Computed values

## amorphous In-Ga-Zn oxide (In:Ga:Zn = 1:4:1), O atom (neighbours Ga at 1.89 Å (which has 4 O), Ga at 1.94 Å (4 O), Ga at 2.00 Å (6 O), Zn at 2.26 Å (5 O)), defect-free, quenched sample 8
LAK ΔSCF on r2SCAN geometries results
remark: not checked against measurements; a learned potential made the glass
O 1s core-level binding energy shift relative to the O average in the defect-free film: 0.21 eV

## amorphous In-Ga-Zn oxide (In:Ga:Zn = 2:1:1), O atom (neighbours Zn at 1.99 Å (which has 4 O), Zn at 2.04 Å (4 O), In at 2.11 Å (4 O), In at 2.23 Å (6 O)), defect-free, quenched sample 8
HSE06 ΔSCF on r2SCAN geometries results
remark: not checked against measurements; a learned potential made the glass
O 1s core-level binding energy shift relative to the O average in the defect-free film: 0.62 eV

## baddeleyite (ZrO2), chlorine–vacancy defect pair (Cl_O–Vac_O), charge +1, on the O site with 3 Zr at 2.05 to 2.16 Å, atom: O with 4 Zr at 2.06 to 2.31 Å, 4.4 Å from the defect
HSE06 ΔSCF on r2SCAN geometries results
remark: such values missed their lab check
O 1s core-level shift relative to the same site in the perfect crystal: 0.56 eV
ΔE_B(O 1s) relative to the perfect-crystal O site average: 0.81 eV

## glassy Ga2O3, O atom (neighbours Ga at 1.81 Å (which has 4 O), Ga at 1.91 Å (6 O), Ga at 1.95 Å (5 O)), quenched, defect-free, sample ID 5
LAK ΔSCF on r2SCAN geometries results
remark: not checked against measurements; a learned potential made the glass
O 1s core-level binding energy shift relative to the O average in the defect-free film: -0.14 eV

## glassy In2O3, O atom (neighbours In at 2.07 Å (which has 5 O), In at 2.15 Å (5 O), In at 2.21 Å (6 O), In at 2.30 Å (6 O)), quenched, defect-free, sample ID 5
r2SCAN ΔSCF results
remark: not checked against measurements; a learned potential made the glass
O 1s core-level binding energy shift relative to the O average in the defect-free film: 0.24 eV

## amorphous indium gallium zinc oxide with an atomic ratio of In:Ga:Zn = 5:1:6, O atom (neighbours Zn at 2.01 Å (which has 4 O), In at 2.09 Å (4 O), In at 2.24 Å (5 O), In at 2.30 Å (6 O); 2.6 Å from the defect) at an O vacancy holding one H (charge +1; as H on metal; the missing O was bonded to 3 In and 1 Zn; nearest metals Zn at 2.0 Å, In at 2.3 Å, In at 2.4 Å, In at 2.8 Å and In at 2.8 Å)
LAK ΔSCF on r2SCAN geometries results
remark: not checked against measurements; a learned potential made the glass; without the cell's charged background, about 0.2 eV higher per unit of positive charge
O 1s core-level binding energy shift relative to the O average in the defect-free film: 0.56 eV

## aminated (001) surface of monoclinic HfO2 with 3.8 bridging NH2 and 3.8 bridging OH groups per nm², O atom (bonded to C, and to Hf of the surface; accepting an H bond from N) of intact adsorbed CO2, adsorption density 0.95 nm⁻²
PBEsol ΔSCF on r2SCAN+rVV10 geometries results
remark: not checked against measurements; the surface is metastable, as it has a lower form; at best metastable, as a reacted form is lower
ΔBE(O 1s) vs. O bonded to C in CO2(g): -5.51 eV

## amorphous HfO2 on amorphous SiO2, O atom (bonded to 3 Hf at 2.06 to 2.22 Å; 2.2 Å from the defect's centre; 2.2 Å into the amorphous HfO2 from the interface) at an O vacancy with added H (charge +1; 1.2 Å into the amorphous HfO2 from the interface) in a stack
PBEsol ΔSCF on HSE06 geometries results
remark: atoms' shifts narrowly missed their lab check; one small model of the interface
O 1s binding energy shift relative to the average inside the defect-free amorphous HfO2: 0.42 eV
initial-state part of ΔE_B(O 1s) w.r.t. the mean E_B of interior sites in amorphous HfO2 with the defect absent: 0.50 eV
total minus initial-state O 1s BE shift, both measured from the mean line inside the amorphous HfO2 with the defect absent: -0.08 eV

## amorphous indium gallium zinc oxide with an atomic ratio of In:Ga:Zn = 2:3:1, O atom (neighbours Ga at 1.84 Å (which has 4 O), Ga at 2.06 Å (5 O), In at 2.08 Å (4 O)), quenched, defect-free, sample ID 7
HSE06 ΔSCF on r2SCAN geometries results
remark: not checked against measurements; a learned potential made the glass
O 1s core-level binding energy shift relative to the O average in the defect-free film: -0.08 eV

## amorphous oxide of In and Ga in the atomic ratio 3:1, O atom (of a hydroxyl; neighbours In at 2.19 Å (which has 6 O), In at 2.24 Å (6 O), In at 2.48 Å (6 O); H at 0.979 Å; 0.98 Å from the defect) at interstitial H (charge +1; as a hydroxyl; nearest metals In at 2.5 Å, In at 2.7 Å, In at 2.9 Å, In at 3.0 Å and In at 3.1 Å)
r2SCAN ΔSCF results
remark: a learned potential made the glass; without the cell's charged background, about 0.2 eV higher per unit of positive charge
O 1s core-level binding energy shift relative to the O average in the defect-free film: 1.74 eV

## SiO2/GaN(1-100), O atom (bonded to 2 Si at 1.62 Å with an angle of 142°; 4.8 Å from the defect's centre; 4.1 Å into the amorphous SiO2 from the interface) at an O vacancy (charge 0; 5.5 Å into the amorphous SiO2 from the interface) in a stack
r2SCAN ΔSCF on HSE06 geometries results
remark: atoms' shifts narrowly missed their lab check; one small model of the interface
O 1s binding energy shift relative to the average inside the defect-free amorphous SiO2: -0.03 eV

## MgO (Fm-3m, #225), lead-on-magnesium substitution, charge +2, atom: O with 5 Mg at 2.12 to 2.17 Å and 1 Pb at 2.14 Å, 2.1 Å from the defect
HSE06 ΔSCF on r2SCAN geometries results
remark: such values missed their lab check
E_B(O 1s) − E_B(O 1s, perfect crystal): 1.49 eV